Calculated properties

r2SCAN with semicore states gives an O atom (bonded to 1 In, 1 Ga and 1 Zn at 1.85 to 2.11 Å) in low-density a-InGaZnO4 (ρ = 5.24 g/cm³) (defect-free, quenched sample 5) (remark: such values missed their lab check; a learned potential made the glass) an electric quadrupole coupling constant C_Q of the O-17 nucleus of 5.59 MHz.